First-principles data

Calculations on a substitutional Hf impurity at the Sc site (site 2 of 3) in orthorhombic YSc5N6 [Pmmm] (sublattice concentration 1/10) with r2SCAN yield a cell parameter a of 3.225 Å, a unit-cell edge length b of 4.591 Å, a unit cell dimension c of 9.718 Å, an avg. dopant–NN distance (6 neighbors) of 2.224 Å and a change in average atomic volume of -0.244 %. Calculations on a substitutional C impurity at the P site in cubic Ca3PCl3 [Pm-3m] (sublattice concentration 1/4) with PBE yield a cell parameter a of 5.655 Å, an avg. dopant–NN distance (6 neighbors) of 2.686 Å and a change in average atomic volume of -3.045 %. With PBEsol, we obtain for Si substituting for Al (site 1 of 5) in Co2NiCu2Al5 [P4mm] (20% Si) a cell parameter a of 2.862 Å, a unit cell dimension c of 14.47 Å, an avg. dopant–NN distance (14 neighbors) of 2.610 Å and a change in average atomic volume of -1.265 %. With rev-vdW-DF2, we obtain for a substitutional S impurity at the Se site in trigonal SnGe2SeTe2 [P3m1] (sublattice concentration 1/4) a cell parameter a of 4.205 Å, a unit cell dimension c of 10.71 Å, an avg. dopant–NN distance (6 neighbors) of 2.849 Å and a change in average atomic volume of -0.826 %. With PBEsol, we obtain for a substitutional Fe impurity at the Ru site in tetragonal ThRu2 [I4_1/amd] (biaxial ε_∥ = +1% on (001), doping level 1/16) a cell parameter a of 5.406 Å, a unit cell dimension c of 7.395 Å, an avg. dopant–NN distance (6 neighbors) of 2.586 Å and a change in average atomic volume of -0.569 %. With PBE, we obtain for Cl substituting for O in MgO [Fm-3m] (1 in 27) a cell parameter a of 4.310 Å, an avg. dopant–NN distance (6 neighbors) of 2.371 Å and a change in average atomic volume of 4.560 %. Calculations on a sheet of ZrSnSe4 with PBE yield a cell parameter a of 3.795 Å, a unit-cell edge length b of 6.775 Å, an average distance from each atom to its closest neighbor of 2.715 Å, an out-of-plane distance between the outermost atoms of 3.203 Å and a mean bond length at the Zr site for 6-fold coordination of 2.720 Å. In experiments on Cd (P63/mmc), a = 2.979, c = 5.618 Å (HCP) and the density is 8650 kg/m³, or 8.65 g/cm³ (hcp, 293 K). Calculations on hcp Cd with PBEsol yield a cell parameter a of 2.959 Å, a unit cell dimension c of 5.541 Å, a ρ_calc of 8.887 g cm⁻³, an average distance from each atom to its closest neighbor of 2.959 Å and a mean bond length at the Cd site for 12-fold coordination of 3.107 Å.